Computed values

TaW intermetallic (Imma, No. 74), (001) surface, top layer Ta, then W by r²SCAN -> surface energy 3.1 J/m2
Rb3SmP2S8 (10-2) surface (P21, No. 4), top layer S, then 2 S by r2SCAN+rVV10 -> surface energy 0.3 J/m2
hafnium zirconium nitride HfZr5N3 (Cmmm, No. 65), (130) surface, top layer a half layer of N, then HfZr2 by r²SCAN -> surface energy 2.4 J/m2
barium silver bismuth oxide Ba3AgBiO6 (R-3c, No. 167), (01-12) surface, top layer a half layer of Bi, then O by r²SCAN -> surface energy 0.9 J/m2
RbNiBr3 (P63/mmc), (10-10) surface, ending in RbBr over 2 Br by r2SCAN+U+rVV10 -> surface energy 0.2 J/m2
RbUO3Cl (P21/m), (001) surface, ending in Cl over RbO by r²SCAN -> surface energy 0.1 J/m2
HfRhCu2 intermetallic (I4/mmm, No. 139), (101) surface, top layer a half layer of Hf, then Cu by r²SCAN -> surface energy 2.3 J/m2
Cs2Al2As2O7 (Imm2), (110) surface, ending in half a plane of CsO2 over As by r²SCAN -> surface energy 1.0 J/m2
NaMn(CN)3 (11-20) surface (R-3, No. 148), top layer N (out of CN2), then C, N, CN (out of CN2), C, Na2Mn2, C and CN2 by r²SCAN -> surface energy 0.4 J/m2
titanium germanide Ti3Ge (I-4, No. 82), (100) surface, top layer Ti, then Ge and Ti by r²SCAN -> surface energy 2.0 J/m2
A15 Ta3Au (100) surface (Pm-3n, No. 223), top layer a half layer of Ta, then Ta2Au by r²SCAN -> surface energy 2.6 J/m2
ordered Sr0.5Ca0.5MnO3 (010) surface (Pmc21, No. 26), top layer 2 O, then O by r2SCAN+U -> surface energy 1.3 J/m2
K3Os(SO2)(CN)4·H2O (010) surface (P-1, No. 2), top layer H, then OH (out of ONH), N (out of ONH) and KC by r2SCAN+rVV10 -> surface energy 0.2 J/m2
gadolinium scandium sulfide GdScS3 (Pnma, No. 62), (100) surface, top layer 2 S, then Gd by r²SCAN -> surface energy 0.8 J/m2
bismuth indium sulfide BiIn3S6 (P21/m, No. 11), (10-1) surface, top layer S, then In and S by r2SCAN+rVV10 -> surface energy 0.7 J/m2
barium platinum arsenide BaPtAs2 (Cmcm, No. 63), (110) surface, top layer Ba, then As by r²SCAN -> surface energy 0.7 J/m2
zirconium tin nitride Zr5Sn3N (P63/mcm, No. 193), (0001) surface, top layer a half layer of Zr2N, then Zr3Sn3 by r²SCAN -> surface energy 1.6 J/m2
gold scandium oxide AuScO2 (R-3m, No. 166), (11-20) surface, top layer AuScO2, then AuScO2 by r²SCAN -> surface energy 1.1 J/m2
SrCaMgSbP (130) surface (Cmc21, No. 36), top layer Ca, then Mg by r2SCAN+rVV10 -> surface energy 0.8 J/m2
pinchite (Hg5O4Cl2), (010) surface, top layer a half layer of Hg, then Cl by r²SCAN -> surface energy 0.3 J/m2
strontium zirconium selenide SrZrSe3 (Pnma, No. 62), (001) surface, top layer Se, then Sr by r2SCAN+rVV10 -> surface energy 0.6 J/m2
ordered HgTe0.75Se0.25 (110) surface (Pmn21, No. 31), top layer HgTe, then HgTe and HgTe by r2SCAN+rVV10 -> surface energy 0.2 J/m2
CoC4N2H4Cl2 (Cmmm), (010) surface, ending in 2 H over Cl by r2SCAN+rVV10 -> surface energy 0.2 J/m2
terbium platinum silicide TbPt2Si (Pnma, No. 62), (100) surface, top layer Tb, then Si by r²SCAN -> surface energy 1.6 J/m2